Computed values

Ag1 Au3 La2 Sn4 in P4̄m2, neutral Au vacancy (4-fold site), 30-atom host supercell, chemical potentials taken from the elemental phases by SevenNet-0 (machine-learned potential) => formation enthalpy 0.85 eV
Au4 Ba3 Pd4 Pt1 in P2 by DFT-PBEsol => near-Fermi-level density of states (DOS, window half-width ≈ 0.4 eV) 0.319 states/eV per atom
I8 Li4 Pb1 Sn1 in P1̄ by hybrid DFT (HSE06) => computed E_gap 2.71 eV
Ga2 In1 Y5 in Fmmm, Tl substitutional on In, site fraction 1/4 by PET-OMAD-S (machine-learned potential) => energy of substitution 0.12 eV
Ag1 B1 S2, (001) film, ~9 Å thick, indexed on the ordered crystal's axes, outermost S replaced by Te by HSE12 => computed minimum vertical band gap 2.633 eV
Ca1 S3 Sn2 (110) surface in I4/mmm, 8.6 Å slab by hybrid DFT (HSE06) => electron affinity 2.97 eV
Cs1 Nb1 Te4 Tl2 in I4̄2m by DFT-PBEsol => V/N 37.8 Å^3/atom
Au1 Rb1 S2 Zn1 in C2/m, Br substitutional on S, site fraction 1/12 by DFT (r2SCAN) => net spin magnetisation per cell 1 μB, largest local spin magnetic moment μ_spin 0.192 μB